rhombohedral MoRh in No. 166 by DFT (r2SCAN) => E_form -0.01 eV per atom